With HSE06, we obtain for scandium niobate in Cmc2₁ a softest optical mode frequency at q = 0 (negative if unstable) of 56.70 1/cm.
Calculations on RbBaAs in P6₃/mmc with optPBE-vdW yield a softest optical mode frequency at q = 0 (negative if unstable) of 48.72 1/cm.
Calculations on La₂Zn₂AsSbO₂ in P4mm ((001) in-plane biaxial strain of +2.4%, no out-of-plane cell relaxation) with MACE-MPA-0 (machine-learned potential) yield a softest optical mode frequency at q = 0 (negative if unstable) of 48.19 1/cm.
With PET-OMat-S (machine-learned potential), we obtain for Sn5S2Se2Te in R3m (-2.4% biaxial strain in the (10-10) plane) a softest optical mode frequency at q = 0 (negative if unstable) of 37.37 1/cm.
Calculations on LuScNb2O8 in Cm (on the lattice of LuAlNb2O8) with MACE-MPA-0 (machine-learned potential) yield a softest optical mode frequency at q = 0 (negative if unstable) of 69.30 1/cm.
With PBEsol, we obtain for potassium hydrosulfide in P2₁/m ((001) in-plane biaxial strain of +2.4%, no out-of-plane cell relaxation) a softest optical mode frequency at q = 0 (negative if unstable) of 48.08 1/cm, a mean clamped-ion dielectric constant of 2.905 and a polarization-averaged long-wavelength refractive index of 1.704.
With r2SCAN, we obtain for CaPd₂AsP₃ in Imm2 (-1.2% biaxial strain parallel to (001)) a softest optical mode frequency at q = 0 (negative if unstable) of 47.86 1/cm.
Calculations on tetragonal scheelite BiVO4 in I41/a (+3% biaxial strain in the (110) plane, other dimensions held) with PBEsol yield a softest optical mode frequency at q = 0 (negative if unstable) of 21.25 1/cm, a mean clamped-ion dielectric constant of 6.769 and a polarization-averaged long-wavelength refractive index of 2.602. Experimentally, unstrained BiVO4 (phase not stated) has a refractive index of 2.45 (single crystal, at 670 nm, mean refractive index).
With BLYP, we obtain for niobium arsenide in I4₁md (+2.4% biaxial strain parallel to (100)) a softest optical mode frequency at q = 0 (negative if unstable) of 125.4 1/cm.
With PET-MAD-S 1.6 (machine-learned potential), we obtain for MoTiSiGe3 in C2 (-1.5% biaxial strain in the (010) plane) a softest optical mode frequency at q = 0 (negative if unstable) of 125.5 1/cm.
Calculations on Ti₂CuAg₃ in P-6m2 (+0.75% biaxial strain parallel to (11-20)) with r2SCAN yield a softest optical mode frequency at q = 0 (negative if unstable) of 36.47 1/cm.
With r2SCAN+D4, we obtain for CuPS3 in P42/mnm (+3.6% uniaxial strain along [001], other dimensions held) a softest optical mode frequency at q = 0 (negative if unstable) of 42.65 1/cm, a mean clamped-ion dielectric constant of 6.632 and a polarization-averaged long-wavelength refractive index of 2.575.